ZrRuFeSn in P-43m
functional: OFR2
remark: doubtful: it includes the strain energy of another functional's geometry
E_f: -0.39 eV/atom

Cd3AlGa2As3Se3 in Cm
functional: DFT-PBEsol
E_f: -0.43 eV/atom

TiGa2 in I41/amd
functional: hybrid DFT (HSE06)
remark: doubtful: it includes the strain energy of another functional's geometry
E_f: -0.49 eV/atom

MgCu2SnSe4 in P-42m
functional: DFT-PBEsol
E_f: -0.48 eV/atom

WMo2Ru3 in P-6m2
functional: PET-OMat-S (machine-learned potential)
E_f: 0.09 eV/atom

LaAuGe in P-6m2
functional: PET-MAD-S 1.6 (machine-learned potential)
E_f: -0.96 eV/atom

FrOsF6 in R-3
functional: DFT-PBEsol
E_f: -2.16 eV/atom

In4P3Sb in R3m
functional: DFT-PBEsol
E_f: -0.13 eV/atom

TaWAu in P4/nmm
functional: r²SCAN+SOC
E_f: -0.07 eV/atom

LaFeSi3 in I4mm
functional: PET-OMat-S (machine-learned potential)
E_f: -0.58 eV/atom

AgPd3Au2Sn8 in Pm
functional: hybrid DFT (HSE06)
remark: doubtful: it includes the strain energy of another functional's geometry
E_f: -0.31 eV/atom

Ti2MnIn in P4/mmm
functional: r²SCAN-L
remark: doubtful: it includes the strain energy of another functional's geometry
E_f: -0.23 eV/atom

alumina in P21/c
functional: WC
remark: doubtful: it includes the strain energy of another functional's geometry
E_f: -3.02 eV/atom
expt.: Al2O3 (α, R-3c): formation enthalpy -1675.7 kJ/mol

Ga5P4Sb in I-4
functional: DFT-PBEsol
E_f: -0.33 eV/atom

Ni2Sn3 in P63/mmc
functional: DFT (r2SCAN)
E_f: -0.16 eV/atom

Hf3ZrFe4 in P4/mmm
functional: MACE-MPA-0 (machine-learned potential)
E_f: -0.28 eV/atom

ZrIrPtZn in I-4m2
functional: PET-OMAD-S (machine-learned potential)
E_f: -0.77 eV/atom

BaN3Cl in P21/m
functional: DFT (r2SCAN)
E_f: -1.11 eV/atom

Sr2SnI6 in C2/m
functional: rVV10
E_f: -1.67 eV/atom

IrBiSe in P213
functional: rSCAN
remark: doubtful: it includes the strain energy of another functional's geometry
E_f: -0.32 eV/atom

β-LiSn
functional: DFT (r2SCAN)
E_f: -0.33 eV/atom
expt.: LiSn (ζ): formation enthalpy -70.2 kJ/mol

Cs3BAs2 in C2/c
functional: DFT (r2SCAN)
E_f: -0.55 eV/atom

MnAuCuAl in F-43m
functional: DFT-PBEsol
E_f: -0.17 eV/atom

Cu3Ag3Sn2Sb2 in Pm
functional: vdW-DF2
E_f: 0.14 eV/atom

Nb2Co3Ge in P63/mmc
functional: PET-OMat-S (machine-learned potential)
E_f: -0.32 eV/atom

Cs2BiF6 in P-3m1
functional: PET-MAD-S 1.6 (machine-learned potential)
E_f: -2.67 eV/atom

BaPt2P3 in P21/c
functional: PET-OMat-S (machine-learned potential)
E_f: -0.89 eV/atom

Ti3Ni2Si4 in C2/m
functional: MACE-MPA-0 (machine-learned potential)
E_f: -0.71 eV/atom

La2NiGa6 in Fm-3m
functional: PET-OMat-S (machine-learned potential)
E_f: -0.58 eV/atom

MnMoP2 in P63/mmc
functional: MACE-MPA-0 (machine-learned potential)
E_f: -0.62 eV/atom

Bi7SbS12 in Pm
functional: rev-vdW-DF2
E_f: -0.48 eV/atom

NiGaSnSiO6 in R3
functional: DFT-PBEsol
E_f: -1.67 eV/atom